Calculated properties

## a-InGaZnO4 (cooling rate 3 K/ps), Ga atom (neighbours O at 1.79, 1.84 and 1.84 Å; nearest metal Ga at 3.01 Å; 2.02 Å from the defect) with the most spin in its sphere at an O vacancy holding one H (charge 0; as H on metal; the missing O was bonded to 1 In, 1 Ga and 2 Zn; nearest metals Ga at 2.0 Å, In at 2.1 Å, Zn at 2.1 Å, Ga at 2.9 Å and Zn at 3.3 Å)
LAK on r2SCAN geometries results
remark: not checked against measurements; a learned potential made the glass; the isotropic part lacks core polarization; this form is never the stable one in HSE06
isotropic ⁶⁹Ga hyperfine coupling: 1267 MHz
principal ⁶⁹Ga hyperfine value (smallest in size): 1202 MHz
principal ⁶⁹Ga hyperfine value (middle in size): 1203 MHz
principal ⁶⁹Ga hyperfine value (largest in size): 1396 MHz